First-principles data

Calculations on the Ni-Cu compound Ni5Cu7 (P3m1, No. 156) (ε_biax = +2.4% in the (0001) plane, all other strains zero) with PET-OMat-S (machine-learned potential) yield an energy relative to the unstrained structure of 14.86 meV per atom and a mean in-plane stress σ_∥ (positive = tensile) of 8.303 GPa.
With r2SCAN, we obtain for Sr2TaNO3 (Immm, No. 71) (ε_biax = +3% in the (001) plane, all other strains zero) (remark: doubtful: two programs disagree under PBEsol) an energy relative to the unstrained structure of 27.35 meV per atom.